First-principles data

At the LAK with a full core hole on r²SCAN geometries level, an O atom (neighbours In at 2.15 Å (which has 5 O), In at 2.17 Å (6 O), In at 2.18 Å (5 O), Zn at 2.24 Å (5 O)) in amorphous oxide of In and Zn in the atomic ratio 5:1 (defect-free, quenched sample 1, 1 eV broadening, energy scale calibrated to ZnO's measured peak) (remark: such values missed their lab check; a learned potential made the glass) shows an O K-edge onset energy (σ = 0.25 Mb) of 531.50 eV, a spectral centroid Ec of the oxygen K-edge absorption in the range 528 to 548 eV of 537.92 eV, an O K-edge XAS peak position (1st of 3 peaks) of 533.7 eV, an O K-edge XAS peak position (peak 2 of 3) of 536.9 eV and a position of the 3rd of 3 oxygen K-edge X-ray absorption peaks of 539.7 eV.

At the LAK with a full core hole on r²SCAN geometries level, an O atom (neighbours In at 2.00 Å (which has 5 O), In at 2.07 Å (5 O), In at 2.12 Å (5 O)) in non-crystalline In2O3 (defect-free, quenched sample 5, 1 eV broadening, energy scale calibrated to ZnO's measured peak) (remark: such values missed their lab check; a learned potential made the glass) shows an O K-edge onset energy (σ = 0.25 Mb) of 531.14 eV, a spectral centroid Ec of the oxygen K-edge absorption in the range 528 to 548 eV of 538.32 eV, an O K-edge XAS peak position (1st of 4 peaks) of 532.9 eV, an O K-edge XAS peak position (peak 2 of 4) of 537.0 eV, a position of the 3rd of 4 oxygen K-edge X-ray absorption peaks of 540.1 eV and an energy position of peak 4 of 4 in the O K-edge X-ray absorption near-edge structure of 545.2 eV.

At the r²SCAN with half a core hole level, an O atom (of a hydroxyl; neighbours Zn at 2.04 Å (which has 4 O), Zn at 2.07 Å (4 O), In at 2.31 Å (6 O); H at 1.005 Å; 1.01 Å from the defect) at interstitial H (charge +1; as a hydroxyl; nearest metals Zn at 2.2 Å, Zn at 2.5 Å, In at 2.7 Å, In at 2.8 Å and Zn at 2.8 Å) in amorphous oxide of In and Zn in the atomic ratio 1:3 (1 eV broadening, energy scale calibrated to ZnO's measured peak) (remark: such values missed their lab check; a learned potential made the glass) shows an O K-edge onset energy (σ = 0.25 Mb) of 533.07 eV, a spectral centroid Ec of the oxygen K-edge absorption in the range 528 to 548 eV of 539.89 eV and an O K-edge absorption peak energy (single peak) of 540.6 eV.

At the LAK with a full core hole on r²SCAN geometries level, an O atom (neighbours In at 2.09 Å (which has 6 O), In at 2.10 Å (5 O), In at 2.30 Å (6 O)) in non-crystalline InGaZnO4 formed by cooling at 270 kelvin per picosecond (defect-free, quenched sample 8, rearranged to a lower form, 1 eV broadening, energy scale calibrated to ZnO's measured peak) (remark: such values missed their lab check; a learned potential made the glass) shows an O K-edge onset energy (σ = 0.25 Mb) of 530.99 eV, a spectral centroid Ec of the oxygen K-edge absorption in the range 528 to 548 eV of 538.24 eV, an O K-edge XAS peak position (1st of 3 peaks) of 532.8 eV, an O K-edge XAS peak position (peak 2 of 3) of 537.7 eV and a position of the 3rd of 3 oxygen K-edge X-ray absorption peaks of 543.6 eV.

According to r²SCAN with half a core hole, an O atom (of a hydroxyl; neighbours Ga at 1.87 Å (which has 4 O), Ga at 1.89 Å (5 O); H at 1.016 Å; 1.02 Å from the defect) at interstitial H (charge +1; as a hydroxyl; nearest metals Ga at 2.3 Å, Ga at 2.6 Å, In at 2.7 Å, Ga at 2.8 Å and In at 3.0 Å) in amorphous In-Ga-Zn oxide (In:Ga:Zn = 1:2:1) (1 eV broadening, energy scale calibrated to ZnO's measured peak) (remark: such values missed their lab check; a learned potential made the glass) has an O K-edge onset energy (σ = 0.25 Mb) of 534.63 eV, a spectral centroid Ec of the oxygen K-edge absorption in the range 528 to 548 eV of 540.83 eV, an O K-edge XAS peak position (1st of 3 peaks) of 539.5 eV, an O K-edge XAS peak position (peak 2 of 3) of 541.7 eV and a position of the 3rd of 3 oxygen K-edge X-ray absorption peaks of 546.8 eV.

According to r²SCAN with half a core hole, an O atom (neighbours Ga at 1.83 Å (which has 4 O), Zn at 1.95 Å (4 O), Zn at 1.95 Å (4 O)) in amorphous indium gallium zinc oxide with an atomic ratio of In:Ga:Zn = 1:3:2 (defect-free, quenched sample 5, 1 eV broadening, energy scale calibrated to ZnO's measured peak) (remark: such values missed their lab check; a learned potential made the glass) has an O K-edge onset energy (σ = 0.25 Mb) of 532.05 eV, a spectral centroid Ec of the oxygen K-edge absorption in the range 528 to 548 eV of 539.04 eV, an O K-edge XAS peak position (1st of 3 peaks) of 534.9 eV, an O K-edge XAS peak position (peak 2 of 3) of 537.5 eV and a position of the 3rd of 3 oxygen K-edge X-ray absorption peaks of 544.4 eV.

According to LAK with a full core hole on r²SCAN geometries, an O atom (neighbours Zn at 2.05 Å (which has 4 O), In at 2.06 Å (4 O), In at 2.16 Å (6 O), In at 2.24 Å (5 O)) in amorphous In-Zn oxide (In:Zn = 2:1) (defect-free, quenched sample 1, 1 eV broadening, energy scale calibrated to ZnO's measured peak) (remark: such values missed their lab check; a learned potential made the glass) has an O K-edge onset energy (σ = 0.25 Mb) of 531.37 eV, a spectral centroid Ec of the oxygen K-edge absorption in the range 528 to 548 eV of 538.30 eV, an O K-edge XAS peak position (1st of 4 peaks) of 532.9 eV, an O K-edge XAS peak position (peak 2 of 4) of 534.6 eV, a position of the 3rd of 4 oxygen K-edge X-ray absorption peaks of 537.5 eV and an energy position of peak 4 of 4 in the O K-edge X-ray absorption near-edge structure of 543.5 eV.

According to r²SCAN with a full core hole, an O atom (neighbours Zn at 1.94 Å (which has 4 O), Zn at 1.96 Å (4 O), Zn at 1.99 Å (4 O), Zn at 2.00 Å (4 O)) in amorphous In-Ga-Zn oxide (In:Ga:Zn = 5:1:6) (defect-free, quenched sample 6, 1 eV broadening, energy scale calibrated to ZnO's measured peak) (remark: such values missed their lab check; a learned potential made the glass) has an O K-edge onset energy (σ = 0.25 Mb) of 532.23 eV, a spectral centroid Ec of the oxygen K-edge absorption in the range 528 to 548 eV of 538.53 eV, an O K-edge XAS peak position (1st of 3 peaks) of 534.9 eV, an O K-edge XAS peak position (peak 2 of 3) of 537.2 eV and a position of the 3rd of 3 oxygen K-edge X-ray absorption peaks of 541.5 eV.

According to r²SCAN with a full core hole, an O atom (neighbours Ga at 1.86 Å (which has 4 O), In at 2.06 Å (4 O), In at 2.18 Å (6 O)) in amorphous In-Ga-Zn oxide (In:Ga:Zn = 3:1:1) (defect-free, quenched sample 5, 1 eV broadening, energy scale calibrated to ZnO's measured peak) (remark: such values missed their lab check; a learned potential made the glass) has an O K-edge onset energy (σ = 0.25 Mb) of 531.65 eV, a spectral centroid Ec of the oxygen K-edge absorption in the range 528 to 548 eV of 538.21 eV, an O K-edge XAS peak position (1st of 2 peaks) of 535.2 eV and an O K-edge XAS peak position (peak 2 of 2) of 537.3 eV.

At the r²SCAN with a full core hole level, an O atom (neighbours Zn at 1.86 Å (which has 4 O), Zn at 1.90 Å (4 O), In at 2.09 Å (5 O)) in amorphous indium gallium zinc oxide with an atomic ratio of In:Ga:Zn = 2:1:3 (defect-free, quenched sample 3, 1 eV broadening, energy scale calibrated to ZnO's measured peak) (remark: such values missed their lab check; a learned potential made the glass) shows an O K-edge onset energy (σ = 0.25 Mb) of 531.66 eV, a spectral centroid Ec of the oxygen K-edge absorption in the range 528 to 548 eV of 538.41 eV, an O K-edge XAS peak position (1st of 3 peaks) of 534.7 eV, an O K-edge XAS peak position (peak 2 of 3) of 538.0 eV and a position of the 3rd of 3 oxygen K-edge X-ray absorption peaks of 544.1 eV.

According to LAK with a full core hole on r²SCAN geometries, an O atom (of a hydroxyl; neighbours Zn at 1.99 Å (which has 4 O), Zn at 2.04 Å (4 O), Zn at 2.16 Å (5 O); H at 1.024 Å; 1.02 Å from the defect) at interstitial H (charge +1; as a hydroxyl; nearest metals Zn at 2.2 Å, Zn at 2.4 Å, Zn at 2.5 Å, Zn at 2.6 Å and Zn at 3.0 Å) in amorphous In-Zn oxide (In:Zn = 1:5) (1 eV broadening, energy scale calibrated to ZnO's measured peak) (remark: such values missed their lab check; a learned potential made the glass; includes a lasting rearrangement of the glass) has an O K-edge onset energy (σ = 0.25 Mb) of 533.14 eV, a spectral centroid Ec of the oxygen K-edge absorption in the range 528 to 548 eV of 539.55 eV, an O K-edge XAS peak position (1st of 2 peaks) of 535.0 eV and an O K-edge XAS peak position (peak 2 of 2) of 539.8 eV.

At the r²SCAN with half a core hole level, an O atom (neighbours Ga at 1.81 Å (which has 4 O), Ga at 1.83 Å (4 O), Zn at 2.01 Å (4 O)) in amorphous Ga-Zn oxide (Ga:Zn = 1:2) (defect-free, quenched sample 3, 1 eV broadening, energy scale calibrated to ZnO's measured peak) (remark: such values missed their lab check; a learned potential made the glass) shows an O K-edge onset energy (σ = 0.25 Mb) of 532.84 eV, a spectral centroid Ec of the oxygen K-edge absorption in the range 528 to 548 eV of 539.14 eV, an O K-edge XAS peak position (1st of 2 peaks) of 535.9 eV and an O K-edge XAS peak position (peak 2 of 2) of 538.4 eV.

At the LAK with a full core hole on r²SCAN geometries level, an O atom (neighbours Ga at 1.82 Å (which has 4 O), Zn at 1.88 Å (4 O), Zn at 1.97 Å (4 O)) in amorphous oxide of Ga and Zn in the atomic ratio 2:1 (defect-free, quenched sample 1, 1 eV broadening, energy scale calibrated to ZnO's measured peak) (remark: such values missed their lab check; a learned potential made the glass) shows an O K-edge onset energy (σ = 0.25 Mb) of 531.86 eV, a spectral centroid Ec of the oxygen K-edge absorption in the range 528 to 548 eV of 538.79 eV, an O K-edge XAS peak position (1st of 4 peaks) of 534.9 eV, an O K-edge XAS peak position (peak 2 of 4) of 537.2 eV, a position of the 3rd of 4 oxygen K-edge X-ray absorption peaks of 539.1 eV and an energy position of peak 4 of 4 in the O K-edge X-ray absorption near-edge structure of 542.6 eV.

At the r²SCAN with half a core hole level, an O atom (neighbours Zn at 1.87 Å (which has 3 O), Zn at 1.89 Å (4 O), Zn at 1.89 Å (4 O), Zn at 2.20 Å (5 O); 3.66 Å from the defect) at an O vacancy (charge +2; the missing O was bonded to 4 Zn; nearest metals Zn at 2.3 Å, Zn at 2.4 Å, Zn at 2.6 Å, Zn at 3.3 Å and Zn at 3.4 Å) in amorphous oxide of Ga and Zn in the atomic ratio 1:5 (1 eV broadening, energy scale calibrated to ZnO's measured peak) (remark: such values missed their lab check; a learned potential made the glass) shows an O K-edge onset energy (σ = 0.25 Mb) of 531.88 eV, a spectral centroid Ec of the oxygen K-edge absorption in the range 528 to 548 eV of 539.07 eV, an O K-edge XAS peak position (1st of 4 peaks) of 534.8 eV, an O K-edge XAS peak position (peak 2 of 4) of 537.1 eV, a position of the 3rd of 4 oxygen K-edge X-ray absorption peaks of 541.4 eV and an energy position of peak 4 of 4 in the O K-edge X-ray absorption near-edge structure of 545.3 eV.

At the r²SCAN with a full core hole level, an O atom (neighbours Ga at 1.83 Å (which has 4 O), Zn at 1.87 Å (4 O), Zn at 1.91 Å (4 O)) in amorphous oxide of Ga and Zn in the atomic ratio 1:1 (defect-free, quenched sample 3, 1 eV broadening, energy scale calibrated to ZnO's measured peak) (remark: such values missed their lab check; a learned potential made the glass) shows an O K-edge onset energy (σ = 0.25 Mb) of 532.43 eV, a spectral centroid Ec of the oxygen K-edge absorption in the range 528 to 548 eV of 538.72 eV, an O K-edge XAS peak position (1st of 3 peaks) of 534.2 eV, an O K-edge XAS peak position (peak 2 of 3) of 541.1 eV and a position of the 3rd of 3 oxygen K-edge X-ray absorption peaks of 545.6 eV.

According to LAK with a full core hole on r²SCAN geometries, an O atom (neighbours In at 2.07 Å (which has 7 O), In at 2.20 Å (6 O), In at 2.22 Å (6 O), In at 2.44 Å (6 O)) in amorphous oxide of In and Ga in the atomic ratio 2:1 (defect-free, quenched sample 8, 1 eV broadening, energy scale calibrated to ZnO's measured peak) (remark: such values missed their lab check; a learned potential made the glass) has an O K-edge onset energy (σ = 0.25 Mb) of 531.14 eV, a spectral centroid Ec of the oxygen K-edge absorption in the range 528 to 548 eV of 538.38 eV, an O K-edge XAS peak position (1st of 3 peaks) of 532.8 eV, an O K-edge XAS peak position (peak 2 of 3) of 537.1 eV and a position of the 3rd of 3 oxygen K-edge X-ray absorption peaks of 539.5 eV.